Simulation summary

Task: estimate the PBEsol result for AuInO2 (R-3m) (-3% uniaxial strain along [11-20], other dimensions held).
Answer: DOS within ~0.2 eV of E_F 0.132 states/eV per atom, strain-induced change in total energy 8.008 meV/atom, longitudinal stress in uniaxial tension (+) or compression (−) -5.600 GPa and avg. Fermi velocity v_F 2.233 10⁵ m/s

Q: What does PBEsol give for Ge4TeSe3 (R3m) (+3.6% uniaxial strain along [0001])?
A: The cell length a is 7.921 Å, the c-axis lattice parameter is 10.44 Å, the ρ_calc is 5.752 g/cm³, the mean nearest-neighbour (NN) spacing is 2.662 Å, the d_min(Ge–first shell) is 2.640 Å and the first-shell Ge bond distance (max.) is 3.130 Å.